Crystal & Symmetry & Case & Functional & Remark & Result \\
\hline
AuAl$_{2}$ & Fm$\bar{3}$m, No. 225 & free-standing (100) nanofilm (thickness 1.1 nm), 7 atomic layers, Al-terminated on both sides, T = 300 K, transport along [011] & r2SCAN meta-GGA & not checked against measurements & ballistic conductance per width 9.85 G₀/nm; ballistic conductance per cross-sectional area 0.693 ×10¹⁵ S/m²; ratio to the bulk's ballistic conductance per area 0.973; ratio to the bulk's conductivity (at the same constant relaxation time) 0.854 \\
Pt$_{2}$Si & I4/mmm, No. 139 & free-standing (112) nanofilm (thickness 1.43 nm), 7-monolayer film, J ∥ [1$\bar{1}$0], 300 K & r2SCAN meta-GGA & not checked against measurements & ballistic conductance per width 7.36 G₀/nm; ballistic conductance per cross-sectional area 0.400 ×10¹⁵ S/m²; ratio to the bulk's ballistic conductance per area 0.742; ratio to the bulk's conductivity (at the same constant relaxation time) 0.451 \\
Pt$_{2}$Al$_{3}$ & P$\bar{3}$m1, No. 164 & free-standing (10$\bar{1}$0) nanofilm (thickness 0.8 nm), 7 atomic layers, Al-terminated on both sides, T = 300 K, transport along [1$\bar{2}$10] & PBEsol on rescaled r²SCAN geometries & not checked against measurements & ballistic conductance per width 2.69 G₀/nm; ballistic conductance per cross-sectional area 0.261 ×10¹⁵ S/m²; ratio to the bulk's ballistic conductance per area 0.537; ratio to the bulk's conductivity (at the same constant relaxation time) 0.432 \\
Al$_{2}$Sc & Fd$\bar{3}$m, No. 227 & free-standing (100) nanofilm (thickness 1.07 nm), Al-terminated 11-layer film (both faces), at 300 K, current along the more conducting of the in-plane <110> axes & r2SCAN meta-GGA & not checked against measurements & ballistic conductance per width 4.74 G₀/nm; ballistic conductance per cross-sectional area 0.343 ×10¹⁵ S/m²; ratio to the bulk's ballistic conductance per area 0.630; ratio to the bulk's conductivity (at the same constant relaxation time) 0.373 \\
TaN & Fm-3m & free-standing 1.14 nm thick (111) film, 9 atomic layers, both faces Ta-terminated, 300 K, current along [1-21] & r2SCAN meta-GGA & not checked against measurements & ballistic conductance per width (Fermi level shifted by -0.2 eV) 12.3 G₀/nm; ballistic conductance per width (Fermi level shifted by -0.1 eV) 13.9 G₀/nm; ballistic conductance per width (Fermi level shifted by +0.1 eV) 14.3 G₀/nm; ballistic conductance per width (Fermi level shifted by +0.2 eV) 14.7 G₀/nm \\
NbP & I4$_{1}$md, No. 109 & free-standing (112) nanofilm (thickness 1.75 nm), [1$\bar{1}$0] transport at 300 K, 16 atomic planes, top and bottom surfaces differ, upper one terminated by Nb & PBEsol + non-self-consistent spin-orbit coupling on rescaled r²SCAN geometries & not checked against measurements; functionals differ widely on its moments & ballistic conductance per width 3.52 G₀/nm; ballistic conductance per cross-sectional area 0.157 ×10¹⁵ S/m²; ratio to the bulk's ballistic conductance per area 2.44; ratio to the bulk's conductivity (at the same constant relaxation time) 1.21 \\
TaC & Fm$\bar{3}$m, No. 225 & free-standing (100) nanofilm (thickness 1.79 nm), 8-monolayer film, J ∥ [001], 300 K & PBEsol + non-self-consistent spin-orbit coupling on rescaled r²SCAN geometries & not checked against measurements & ballistic conductance per width 21.3 G₀/nm; ballistic conductance per cross-sectional area 0.930 ×10¹⁵ S/m²; ratio to the bulk's ballistic conductance per area 0.981; ratio to the bulk's conductivity (at the same constant relaxation time) 0.796 \\
Rh & Fm$\bar{3}$m, No. 225 & free-standing (111) nanofilm (thickness 3.08 nm), 14-atomic-layer slab, ordered O adsorption on the top side at a coverage of 8 × 10¹⁴ atoms/cm², conduction along [1$\bar{2}$1] at 300 K & RPBE on rescaled r²SCAN geometries & not checked against measurements & ballistic conductance per width 61.3 G₀/nm; ballistic conductance per cross-sectional area 1.53 ×10¹⁵ S/m²; ratio to the bulk's ballistic conductance per area 0.676; ratio to the bulk's conductivity (at the same constant relaxation time) 0.510 \\
Ta$_{2}$N & P$\bar{3}$m1, No. 164 & free-standing (01$\bar{1}$1) nanofilm (thickness 1.17 nm), [2$\bar{1}$$\bar{1}$0] transport at 300 K, 15 atomic layers, two Ta-terminated surfaces with an as-cut outer Ta–N interlayer distance of 0.18 Å & RPBE on rescaled r²SCAN geometries & not checked against measurements & ballistic conductance per width 9.94 G₀/nm; ballistic conductance per cross-sectional area 0.652 ×10¹⁵ S/m²; ratio to the bulk's ballistic conductance per area 0.960; ratio to the bulk's conductivity (at the same constant relaxation time) 0.655 \\
NiSi & Pnma & free-standing 1.17 nm thick (010) film, 7 atomic layers, with 3.5 Cl atoms/nm² adsorbed in an ordered layer on the top face, 300 K, current along [100] & RPBE on rescaled r²SCAN geometries & not checked against measurements & ballistic conductance per width 7.60 G₀/nm; ballistic conductance per cross-sectional area 0.496 ×10¹⁵ S/m²; ratio to the bulk's ballistic conductance per area 0.779; ratio to the bulk's conductivity (at the same constant relaxation time) 0.514; ratio to the clean film's ballistic conductance (along the same crystal direction) 0.851 \\
NbAs & I4$_{1}$md, No. 109 & free-standing (112) nanofilm (thickness 1.13 nm), [1$\bar{1}$0] transport at 300 K, asymmetrically terminated film of 10 atomic planes, Nb-terminated top side decorated with ordered N adatoms at an areal density of 3.2 nm⁻² & r2SCAN meta-GGA & not checked against measurements; magnetic here, unlike the bulk, perhaps spuriously; functionals differ widely on its moments; very sensitive to the Fermi level & ballistic conductance per width 1.33 G₀/nm; ballistic conductance per cross-sectional area 0.0911 ×10¹⁵ S/m²; ratio to the bulk's ballistic conductance per area 1.62; ratio to the bulk's conductivity (at the same constant relaxation time) 0.510; share of the ballistic conductance in the majority spin channel 86 %; ratio to the clean film's ballistic conductance (along the same crystal direction) 1.87 \\
HfSi2 & Cmcm & free-standing 1.89 nm thick (110) film, 32 atomic layers, both faces Si-terminated and cut 0.38 Å above the next Si layer, 300 K, current along [001] & PBEsol on rescaled r²SCAN geometries & not checked against measurements & ballistic conductance per width 6.20 G₀/nm; ballistic conductance per cross-sectional area 0.255 ×10¹⁵ S/m²; ratio to the bulk's ballistic conductance per area 0.606; ratio to the bulk's conductivity (at the same constant relaxation time) 0.304 \\